CdAl$_{2}$SeS$_{3}$ in P1, #1 by DFT-r2SCAN => E(VB) − E(VB−1) 0.15 eV
Ra$_{2}$HIO$_{6}$ in Cm, #8 by DFT-r2SCAN => E(VB) − E(VB−1) 0.14 eV
ZnBeSe$_{2}$ in Pna2$_{1}$, #33 by DFT-r2SCAN => E(VB) − E(VB−1) 0.00 eV
C$_{3}$H$_{2}$N$_{6}$O$_{2}$ in P2$_{1}$2$_{1}$2$_{1}$, #19 by r2SCAN+rVV10 => E(VB) − E(VB−1) 0.00 eV
CaAs2O6 in P63/mcm by DFT-r2SCAN => E(VB) − E(VB−1) 0.01 eV
NaLi$_{2}$IBr$_{2}$ in Cmc2$_{1}$, #36 by r2SCAN+rVV10 => E(VB) − E(VB−1) 0.00 eV
TlYV$_{2}$O$_{8}$ in I$\bar{4}$m2, #119 by DFT-r2SCAN => E(VB) − E(VB−1) 0.15 eV
CaTeO$_{4}$ in Pbcn, #60 by DFT-r2SCAN => E(VB) − E(VB−1) 0.00 eV
C$_{9}$H$_{17}$B$_{10}$NO in P$\bar{1}$, #2 by r2SCAN+rVV10 => E(VB) − E(VB−1) 0.01 eV
RbKBe$_{2}$Cl$_{6}$ in C2/c, #15 by r2SCAN+rVV10 => E(VB) − E(VB−1) 0.00 eV
C$_{2}$H$_{3}$N in P2$_{1}$/c, #14 by r2SCAN+rVV10 => E(VB) − E(VB−1) 0.00 eV
Ba2MgUS6 in P21/c by r2SCAN+rVV10 => E(VB) − E(VB−1) 0.00 eV
BiInAl$_{2}$S$_{6}$ in C2/c, #15 by DFT-r2SCAN => E(VB) − E(VB−1) 0.22 eV
C3H8INO2 in P21/c by r2SCAN+rVV10 => E(VB) − E(VB−1) 0.00 eV
K$_{2}$YGaCl$_{6}$ in R3, #146 by r2SCAN+rVV10 => E(VB) − E(VB−1) 1.57 eV
Cu$_{2}$InAlS$_{4}$ in I$\bar{4}$2m, #121 by DFT-r2SCAN => E(VB) − E(VB−1) 0.00 eV
vacancy-ordered double perovskite Rb$_{2}$HfCl$_{6}$ in Fm$\bar{3}$m, #225 by r2SCAN+rVV10 => E(VB) − E(VB−1) 0.00 eV
Cs$_{2}$BaCeSe$_{4}$ in P2/m, #10 by r2SCAN+rVV10 => E(VB) − E(VB−1) 0.13 eV
RbK2Sn2Br7 in Imm2 by r2SCAN+rVV10 => E(VB) − E(VB−1) 0.41 eV
K3SmDy2S6 in C2/m by r2SCAN+rVV10 => E(VB) − E(VB−1) 0.00 eV
SrB$_{2}$Se$_{4}$ in P2$_{1}$/c, #14 by DFT-r2SCAN => E(VB) − E(VB−1) 0.00 eV
MgCd$_{2}$Se$_{2}$S in Cmc2$_{1}$, #36 by r2SCAN+rVV10 => E(VB) − E(VB−1) 0.00 eV
CH$_{8}$BN in Pnma, #62 by r2SCAN+rVV10 => E(VB) − E(VB−1) 0.00 eV
Zr3PS3 in I4132 by DFT-r2SCAN => E(VB) − E(VB−1) 0.03 eV